Calculated properties

monoclinic IrF3 (iridium trifluoride) in C2/m, No. 12, (001) surface | r2SCAN+rVV10 | surface energy 0.15 J/m²
Heusler Fe2TiSi, (111) surface, spin-unpolarized | r2SCAN+rVV10 (remark: may be polar) | surface energy 3.83 J/m²
cubic Li2PdPb in F-43m, No. 216, (111) surface | DFT (r2SCAN) | surface energy 0.70 J/m²
monoclinic HfZr2 in Cm, No. 8, (10-1) surface | DFT (r2SCAN) | surface energy 2.06 J/m²
orthorhombic Ba2PdPt2 in Cmce, No. 64, (021) surface | DFT (r2SCAN) | surface energy 0.73 J/m²
LiLa2Ir3 in R-3m, (0001) surface, another cut | DFT-PBE | surface energy 1.14 J/m²
tetragonal CuZnS2 in P-4m2, No. 115, (100) surface | DFT (r2SCAN) | surface energy 0.56 J/m²
trigonal MgF2 (magnesium fluoride) in P-31m, No. 162, (10-12) surface | DFT (r2SCAN) | surface energy 0.81 J/m²
ω-hafnium, (10-11) surface | DFT (r2SCAN) | surface energy 2.01 J/m²
CaCuAs in P63/mmc, (10-13) surface | DFT (r2SCAN) | surface energy 1.01 J/m²
TlCl3 in C2/m, (111) surface | r2SCAN+rVV10 | surface energy 0.20 J/m²
MgHg in Pm-3m, (211) surface | DFT (r2SCAN) | surface energy 0.66 J/m²